crystal & symmetry & theory & result \\
\hline
alpha-sodium cobalt phosphate & - & r²SCAN+U & n-type DOS effective mass 40 m_e; effective density of states in the conduction band at room temperature 6.5e+21 per cm³; energy offset of the next same-spin conduction band 0.00 eV; valence-band hole effective mass 6.2 m_e; valence band DOS mass 8.6 m_e; effective density of states for holes at room temperature 6.3e+20 per cm³ \\
PbTm2S4 & Pnma & r²SCAN & n-type DOS effective mass 4.2 m_e; effective density of states in the conduction band at room temperature 2.1e+20 per cm³; splitting between the lowest and second-lowest conduction bands 0.00 eV; valence-band hole effective mass 1.5 m_e; valence band DOS mass 2.9 m_e; effective density of states for holes at room temperature 1.2e+20 per cm³ \\